When tetragonal Ga$_{4}$ZnNi$_{3}$Y$_{2}$ [P$\bar{4}$m2] is calculated with r2SCAN, the shortest Ni–Ga bond length is 2.33 Å, the shortest Zn–Ga bond length is 2.47 Å and the shortest Y–Ni bond length is 3.08 Å. When monoclinic C$_{5}$H$_{4}$N$_{2}$O$_{5}$Sr [P2$_{1}$/c] is calculated with r2SCAN+rVV10, the shortest Sr–O bond length is 2.51 Å. We ran r2SCAN on orthorhombic PdY$_{2}$Ge [Amm2] and found that its shortest Pd–Ge bond length is 2.78 Å, its shortest Y–Ge bond length is 2.97 Å and its shortest Y–Pd bond length is 2.97 Å. We ran r2SCAN on orthorhombic BiYGeO$_{5}$ [Pbca] and found that its shortest Ge–O bond length is 1.74 Å, its shortest Bi–O bond length is 2.15 Å and its shortest Y–O bond length is 2.30 Å. When tetragonal Sn$_{3}$GaNi$_{4}$Y$_{2}$ [P$\bar{4}$m2] is calculated with r2SCAN, the shortest Ni–Sn bond length is 2.46 Å, the shortest Ni–Ga bond length is 2.48 Å and the shortest Y–Sn bond length is 3.23 Å. When tetragonal Cs$_{2}$SbBr$_{5}$ [I4mm] is calculated with r2SCAN+rVV10, the shortest Sb–Br bond length is 2.53 Å and the shortest Cs–Br bond length is 3.73 Å. When tetragonal Ga$_{4}$Ni$_{3}$CoY$_{2}$ [P$\bar{4}$m2] is calculated with r2SCAN, the shortest Ni–Ga bond length is 2.34 Å, the shortest Co–Ga bond length is 2.37 Å and the shortest Y–Co bond length is 3.08 Å. When tetragonal MgY [P4/nmm] is calculated with r2SCAN, the Mg–Mg nearest-neighbor distance is 3.11 Å and the shortest Y–Mg bond length is 3.41 Å. We ran r2SCAN on orthorhombic BiYSiO$_{5}$ [Pbca] and found that its shortest Si–O bond length is 1.62 Å, its shortest Bi–O bond length is 2.15 Å and its shortest Y–O bond length is 2.29 Å. We ran r2SCAN+U on monoclinic RuCoBa$_{2}$O$_{6}$ [Cm] and found that its shortest Co–O bond length is 1.82 Å, its shortest Ru–O bond length is 1.89 Å and its shortest Ba–O bond length is 2.78 Å. When orthorhombic InCoHf [Cmcm] is calculated with r2SCAN, the shortest Co–In bond length is 2.54 Å and the shortest Hf–Co bond length is 2.65 Å. When orthorhombic ordered Mg$_{3}$Ga$_{0.5}$Al$_{0.5}$ [Amm2] is calculated with r2SCAN, the Mg–Mg nearest-neighbor distance is 3.01 Å, the shortest Mg–Ga bond length is 3.04 Å and the shortest Mg–Al bond length is 3.05 Å. When hexagonal AlZnTi [P$\bar{6}$m2] is calculated with r2SCAN, the shortest Zn–Al bond length is 2.45 Å and the shortest Ti–Zn bond length is 2.86 Å. We ran r2SCAN on orthorhombic PdRb$_{2}$O$_{2}$ [Immm] and found that its shortest Pd–O bond length is 2.07 Å and its shortest Rb–O bond length is 2.88 Å. We ran r2SCAN on tetragonal AlAu$_{4}$Sr$_{2}$Ge$_{3}$ [P$\bar{4}$m2] and found that its shortest Au–Ge bond length is 2.57 Å, its shortest Au–Al bond length is 2.62 Å and its shortest Sr–Ge bond length is 3.36 Å. We ran r2SCAN+rVV10 on trigonal Ag$_{3}$I$_{2}$Cl [P3m1] and found that its shortest Ag–Cl bond length is 2.57 Å and its shortest Ag–I bond length is 2.79 Å. When L21 MnCo$_{2}$Sb is calculated with r2SCAN, the shortest Co–Mn bond length is 2.59 Å and the shortest Co–Sb bond length is 2.59 Å. We ran r2SCAN on tetragonal SnCo$_{4}$Ti$_{3}$ [P4/mmm] and found that its shortest Ti–Co bond length is 2.56 Å and its shortest Co–Sn bond length is 2.66 Å. When tetragonal Zn$_{2}$Ni$_{6}$N [P4/mmm] is calculated with r2SCAN, the shortest Ni–N bond length is 1.84 Å, the Ni–Ni nearest-neighbor distance is 2.49 Å and the shortest Ni–Zn bond length is 2.49 Å. When orthorhombic Al$_{2}$InSc$_{8}$ [Immm] is calculated with r2SCAN, the shortest Sc–Al bond length is 2.90 Å, the Sc–Sc nearest-neighbor distance is 3.01 Å and the shortest Sc–In bond length is 3.08 Å. When monoclinic AlNb$_{4}$Ti [P2$_{1}$/m] is calculated with r2SCAN, the Nb–Nb nearest-neighbor distance is 2.73 Å and the shortest Ti–Al bond length is 2.78 Å. When AgO4Se [P21/c, monoclinic] is calculated with r2SCAN+rVV10, the shortest Se–O bond length is 1.63 Å and the shortest Ag–O bond length is 2.11 Å. When tetragonal NiFe$_{2}$Cr [I$\bar{4}$m2] is calculated with r2SCAN, the shortest Cr–Fe bond length is 2.51 Å and the shortest Fe–Ni bond length is 2.51 Å. When Hg3Sb2At2 [P-1] is calculated with r2SCAN+rVV10, the shortest Hg–Sb bond length is 2.70 Å and the shortest Hg–At bond length is 2.86 Å.